We ran transition-state theory on r2SCAN+rVV10 on the reaction N-Zr(NH2)(NMe2)2* + NH3 → N-Zr(NH2)2(NMe2)* + HNMe2 (co-reactant's ligand exchange; following N-H* + Zr(NMe2)4 → N-Zr(NMe2)3* + HNMe2 and then N-Zr(NMe2)3* + NH3 → N-Zr(NH2)(NMe2)2* + HNMe2; the grafted Zr is bonded to one NH and one NH2 of the surface) on β-Si3N4(0001) with 6.0 NH2 and 6.0 NH per nm² (1.50 nm² cell) (remark: this method missed its lab check on barriers; the products lie above the transition state) and found that its log10(k/s⁻¹) from the adsorbed state at 300 °C is 6.9 and its log10(k/s⁻¹) from the adsorbed state at 400 °C is 7.9.
We ran transition-state theory on HSE06-D3(BJ)//r2SCAN+rVV10 on the reaction O-SiH2(SiH3)* + H2O → O-SiH2(OH)* + SiH4 (co-reactant's ligand exchange; following O-H* + Si3H8 → O-SiH2(SiH3)* + SiH4; the grafted Si is bonded to one O of the surface) on α-cristobalite SiO2(101) with 4.9 single silanols per nm² (1.63 nm² cell) (remark: r2SCAN+rVV10 missed its lab check on barriers) and found that its log10(k/s⁻¹) from the adsorbed state at 300 °C is -1.7 and its log10(k/s⁻¹) from the adsorbed state at 400 °C is 0.2.